compound	case	theory	remark	energy change from the stoichiometric interface (relative to O2 and F2 at 0 K, uncorrected) [eV per O replaced]
shorted metal-ferroelectric-metal structure of Pca2_1 ZrO2(001) with Ti-terminated TiN(111) as top and bottom electrodes	8 cation planes thick, rock-salt TiN strained to fit the film, abrupt single-domain model, polarization counted from cubic fluorite, with 1/2 O removed and 1/2 F added for each outermost cation at its top interface, polarized away from the top interface	LDA on r2SCAN+rVV10 geometries	not checked against measurements; includes any change in the interface's reconstruction	0.98